Computed values

Q: What does DFT (r2SCAN) give for Cr1 Ir3 (Pm-3m) (ε_[111] = +2%, uniaxial)?
A: The net magnetic moment μ is 0.3 μB per atom.

Task: estimate the hybrid DFT (HSE06) result for ZrSn3S8 (R-3m).
Answer: calculated electronic band gap 1.6 eV